In4SSe5 in C2/m; r2SCAN+rVV10; shear modulus: 26 GPa; Young's modulus: 65 GPa
orthorhombic tantalum(V) nitride; r2SCAN; binding energy of a hydrogen-like acceptor: 5.5 meV; orbital radius of a hydrogen-like acceptor: 32.1 Å; binding energy of a hydrogen-like donor: 6.0 meV; orbital radius of a hydrogen-like donor: 27.3 Å; static permittivity that screens a point charge: 41.7
IKSe2Tl4 in I4/mcm; HSE06; theoretical least direct gap: 0.68 eV
YNi5Si3 in Pnma; r2SCAN; volume: 12.8 Å³/atom
Al2CaN6Si2Sr in P1; r2SCAN; formation energy: -1.49 eV/atom
BiO6VZn2 in P-1, (102) surface plane; the study of adsorption in HSE06 (starting from r2SCAN's structures); adsorption energy of CO by HSE06: -0.23 eV
P16SnSr16Zn7 in P1; HSEsol; theoretical band gap with spin-orbit coupling: 0.87 eV; density: 4.04 g/cm³; energy above competing phases: 29 meV/atom
NdO3V in Pnma; r2SCAN, with HSE06's ε∞; highest vibration at Γ, with the longitudinal shift: 709 cm⁻¹
N2V3 in R-3c; r2SCAN+rVV10; bulk modulus: 305 GPa
Sb2Si2Zr5 in Cmce, (100) surface plane; r2SCAN; adsorption energy of F by r2SCAN: -2.127 eV
rubidium arsenide (Rb3As) in P6_3/mmc; optB86b-vdW; density: 3.28 g/cm³; energy above competing phases: -60 meV/atom; states at Fermi level: 0.06 per eV per atom
Cu2RuY3 in P4/mmm; r2SCAN; bulk modulus: 86 GPa
In9NSb8 in P1; r2SCAN; energy of the cheapest swap of two unlike atoms: 1.15 eV
BNbPd in Pnma, (210) surface plane; r2SCAN; work function: 4.48 eV
Ag2HgSe2 in P2_1/c; r2SCAN+rVV10; bulk modulus: 61 GPa
Ag8Al7Cd16S32Sb in I-42m; r2SCAN, without spin-orbit coupling, averaged at 300 K, over all directions; mean hole mass: 4.06 mₑ